We ran DFT-r2SCAN on Fe2TaSi (Fm-3m) and found that its maximum local magnetic moment is 1.34 Bohr magnetons, its μ_0M is 0.00 T, its absolute value of the spin polarization at E_F is 0.00 % and its energy change from FM to the most stable non-FM ordering is -92 meV per magnetic atom.